Within rev-vdW-DF2, F2 adsorbate on the unpassivated Ta-terminated θ-TaN(0001) surface (coverage 1.12 per nm², reacted: split into 2 × F (on Ta), 1 F-F bond opened) (remark: the surface is metastable, as it has a lower form) is found to have a shortest bond from adsorbate F to surface Ta of 2.19 Å.

Within r2SCAN+rVV10, atomic F adsorbed on bare TaC(100) (coverage 0.78 per nm²) is found to have a shortest bond from adsorbate F to surface Ta of 1.90 Å.

HF adsorbed on bare Ta(110) (coverage 0.81 per nm², intact) was studied in vdW-DF2 (remark: at best metastable, as a reacted form is lower in r2SCAN+rVV10), where its shortest bond from adsorbate F to surface Ta equals 2.63 Å.